Calculated properties

We ran DFT (PBEsol) on the (100) surface of Ba6CaMg in I4/mmm (6.4 Å film) and found that its average nearest-neighbor distance is 3.779 Å, its z_max − z_min of the slab's atomic positions is 3.621 Å and its minimum atomic pair distance r_min is 3.500 Å.
When a (11-20) slab of Ga2InB2Sb5 in R3m (6.1 Å slab) is calculated with r2SCAN meta-GGA, the average nearest-neighbor distance is 2.345 Å, the z_max − z_min of the slab's atomic positions is 5.003 Å and the minimum atomic pair distance r_min is 1.730 Å.